Simulation summary

AgZnTe₂ in I4̄2d; PBEsol; volume: 28.8 Å³ per atom
HgCN₂ in R3̄m; PBEsol; energy of formation: 0.46 eV per atom [observed: HgCN2 (phase not stated): formation enthalpy 276 kJ/mol, or 0.715 eV/atom (298 K)]
ReNb₂WSe₈ in P6̄m2; r2SCAN+rVV10; density of states within about 0.4 eV of the Fermi level: 0.528 states/eV per atom
Y3CuO in P4/mbm; LDA; volume: 19.0 Å³ per atom
Sn3Br2I4 in P-3m1, at 4 GPa; rev-vdW-DF2; calculated smallest direct gap: 1.222 eV
SrTiO3 in I4/m, -2% biaxial strain in the (001) plane; PBEsol; lattice constant a: 11.97 Å; lattice constant c: 3.761 Å; density: 4.526 g/cm³; mean distance to the nearest neighbour: 1.931 Å; shortest distance from Ti to its first shell of neighbours: 1.789 Å; longest distance from Ti to its first shell of neighbours: 1.946 Å [observed: unstrained SrTiO3 (Pm-3m): density 5.13 g/cm³ (synthetic)]
Ti₃Se₂Te₄ in P6̄m2; r2SCAN+rVV10; density of states within about 0.2 eV of the Fermi level: 0.415 states/eV per atom
Na6AsPS8 in Pm; r2SCAN (remark: doubtful); mean electron mass: 2.04 electron masses
Mn3Ni2IrSi6 in C2/m; r2SCAN; density of states within about 0.4 eV of the Fermi level: 0.413 states/eV per atom; shear modulus (Hill average): 74.13 GPa; Young's modulus (Hill average): 201.8 GPa; Poisson's ratio (Hill average): 0.361; longitudinal speed of sound in a polycrystal: 6.524 km/s; transverse speed of sound in a polycrystal: 3.039 km/s
TaMoRu2Ni2Si6 in Cm, +1% uniaxial strain along [001]; PBEsol; density of states within about 0.4 eV of the Fermi level: 0.422 states/eV per atom; energy relative to the unstrained cell: 0.540 meV/atom; uniaxial stress, positive in tension: 1.117 GPa
ScTaRuIn in P4mm; AM05; calculated band gap: 0.00 eV
WN in P6₃/mmc, in the NbN lattice; rSCAN; density of states within about 0.2 eV of the Fermi level: 0.515 states/eV per atom
Mg2Cd2SSe3 in P3m1; MACE-MPA-0 (machine-learned potential); volume: 27.7 Å³ per atom
Ti₂PtSiGe in Cmmm; r2SCAN+SOC (remark: doubtful: the average over energy may be far from the value at the Fermi level itself, and can even change the other way); density of states within about 0.4 eV of the Fermi level: 0.599 states/eV per atom
Y4CGa2 in I4/mmm; SevenNet-l3i5 (machine-learned potential) (remark: doubtful: it relaxed to a cell whose proportions differ from the given one's by over 8%); shear modulus (Hill average): 27.68 GPa; Young's modulus (Hill average): 73.09 GPa; elastic constant C11: 138.1 GPa; elastic constant C12: 27.55 GPa; elastic constant C13: 37.38 GPa; elastic constant C33: 128.8 GPa
UAuCu₄ in F4̄3m; OFR2; calculated band gap: 0.00 eV [observed: band gap 0 eV (AuBe5 type, a metal, no gap)]